First-principles data

## 3C-CSi (F-43m, #216), B–H complex (B_C–H_i)
hybrid DFT (HSE06) results
remark: shallow levels aren't counted
highest stable charge: 1 e
lowest stable charge: 0 e

## HfO2 (Pca21), F on O's site next to Ti on Hf's site
hybrid DFT (HSE06) results
remark: shallow levels aren't counted
highest stable charge: 2 e
lowest stable charge: -1 e

## diamond cubic Si, Pt–Si complex (Pt_Si–Si_i)
hybrid DFT (HSE06) results
remark: Pt_Si–Si_i(+1) has rearranged away from the named sites; shallow levels aren't counted
highest stable charge: 1 e

## monoclinic O2Zr, F–F complex (F_O–F_i)
hybrid DFT (HSE06) results
remark: F_O–F_i(+2) can rearrange into a lower defect; F_O–F_i can rearrange into a lower defect; shallow levels aren't counted
highest stable charge: 2 e